Computed values

According to DFT-r2SCAN, a neutral platinum monovacancy (V_Pt) in CaO4Pt2 (space group P42/mmc, No. 131) (28-atom cell) has a density of states N(E) averaged over approximately E_F ± 0.4 eV of 0.689 states/eV per atom.

At the WC level, the (100) Al2B2Mn3 surface (space group Cmmm, No. 65) (7.1 Å film) shows a density of states N(E) averaged over approximately E_F ± 0.2 eV of 0.604 states/eV per atom, a spin polarisation in the vicinity of the Fermi level of -2.62 % and a largest single-site spin moment (m_max) of 3.812 Bohr magnetons.

At the r²SCAN+D3(BJ) level, Cd2LaMg4Y (space group P4/mmm, No. 123) shows a formation enthalpy of -0.18 eV/atom.

At the DFT-r2SCAN level, Ti3TaRu2 (space group P4/mmm) shows a density of states N(E) averaged over approximately E_F ± 0.4 eV of 0.615 states/eV per atom.

At the PBEsol+D3 level, a sheet of GaS2 (space group P-1) (3 layers) shows a reciprocal of the direction-averaged inverse hole effective mass of 2.298 mₑ.

At the HSE03+SOC level, N2SrZr (space group Imma, No. 74) shows a density of states N(E) averaged over approximately E_F ± 0.4 eV of 0.101 states/eV per atom.

According to r²SCAN+rVV10, a neutral Pd vacancy in MnPdO4 (space group P21/c) (36-atom cell, from the pure elements) (remark: doubtful: it includes the strain energy of another functional's geometry) has a formation energy E_f of 5.73 eV.

According to DFT (LDA), Ga3Pu2Zn (space group R-3m, No. 166) (remark: doubtful: it includes the strain energy of another functional's geometry) has an energy relative to the composition-weighted average of PuZn2 and PuGa2 in their Fd-3m forms of -30.50 meV per atom.